DFT results

crystal & symmetry & case & theory & remark & result \\
\hline
Zn$_5$Si & P-62m, No. 189 & on the lattice of Cu5Si & HISS+SOC & doubtful & electronic density of states near the Fermi level (within about 0.2 eV) 0.303 states/eV per atom \\
RuPdSi$_2$ & Pmc2$_1$, No. 26 & - & optB86b-vdW & - & electronic density of states near the Fermi level (within about 0.2 eV) 0.177 states/eV per atom \\
Ti5Mo & P4/mmm & - & HSE & - & electronic density of states near the Fermi level (within about 0.2 eV) 1.251 states/eV per atom \\
PdAl$_6$Ge$_2$ & P-62m, No. 189 & - & HSE & - & electronic density of states near the Fermi level (within about 0.2 eV) 0.254 states/eV per atom \\
ScTe & P63/mmc & - & WC & - & electronic density of states near the Fermi level (within about 0.2 eV) 0.557 states/eV per atom \\
Co$_3$PtN & Pm-3m, No. 221 & - & LDA (VWN) & - & electronic density of states near the Fermi level (within about 0.2 eV) 1.112 states/eV per atom; spin polarization ratio near the Fermi energy -61.71 %; largest atomic spin magnetic moment 1.480 μ_B \\
CdAc$_2$O$_4$ & I4/mmm, No. 139 & on the lattice of MgAc2O4 & N12 & - & electronic density of states near the Fermi level (within about 0.2 eV) 0.064 states/eV per atom \\
Sc$_3$Co$_2$Ga & P4/mmm, No. 123 & -2.4% uniaxial strain along [001] & r²SCAN & - & electronic density of states near the Fermi level (within about 0.2 eV) 0.406 states/eV per atom; spin polarization ratio near the Fermi energy 39.20 %; largest atomic spin magnetic moment 1.336 μ_B; uniaxial tensile stress (negative in compression) -2.575 GPa \\
ScZn2Ga & P4/mmm & - & optB86b-vdW & - & electronic density of states near the Fermi level (within about 0.2 eV) 0.585 states/eV per atom; Fermi-surface average of v$_F$ 5.686 10⁵ m/s \\
YRh2Sn & I4/mmm & +3% shear strain between [110] and [001] & r2SCAN+D3(BJ) & - & electronic density of states near the Fermi level (within about 0.2 eV) 0.358 states/eV per atom; Fermi-surface average of v$_F$ 5.867 10⁵ m/s; elastic strain energy 3.584 meV/atom; shear stress τ 2.158 GPa \\
AgCuSb$_2$ & Amm2, No. 38 & - & GGA-PBEsol & - & electronic density of states near the Fermi level (within about 0.2 eV) 0.354 states/eV per atom; Fermi-surface average of v$_F$ 7.673 10⁵ m/s; direction-averaged ω$_p$ 5.949 eV; (ρλ)_avg over directions 14.61 10⁻¹⁶ Ω m² \\
CuInSn & P4$_2$/mmc, No. 131 & on the lattice of AuInSn & r²SCAN & - & electronic density of states near the Fermi level (within about 0.2 eV) 0.364 states/eV per atom; direction-averaged ω$_p$ 7.446 eV; basal-plane Drude plasma energy ħω_p 7.536 eV; ħω_p,c 7.263 eV; (ρλ)_avg over directions 10.56 10⁻¹⁶ Ω m²; bulk resistivity × MFP, basal plane 10.36 10⁻¹⁶ Ω m² \\